According to PBEsol on HSE06 geometries, the Al vacancy neighboring F substituting for O in alpha-Al$_2$O$_3$ (R-3c) (charge 0, spin 1, about C1 symmetry, nucleus: Al with 6 O at 1.82 to 1.99 Å, 1.93 Å from the atom with the most spin) has a ²⁷Al C$_Q$ of 3.33 MHz and an integrated spin magnetization in the atom's Voronoi volume of -0.003 electrons.
According to hybrid DFT (HSE06), the N vacancy neighboring O substituting for N in wurtzite AlN (P6$_3$mc) (charge -1, spin 1/2, about Cs symmetry, nucleus: Al with 3 N at 1.91 to 1.95 Å, 2.65 Å from the atom with the most spin, mean of 2 alike) has a ²⁷Al C$_Q$ of 5.68 MHz, a η of 0.15, an integrated spin magnetization in the atom's Voronoi volume of 0.197 electrons, a local s-channel spin population (PAW-sphere projection) of 0.037 electrons, a p contribution to the site's PAW-sphere spin magnetisation of 0.046 electrons and an integrated d spin density inside the atomic PAW sphere of 0.007 electrons.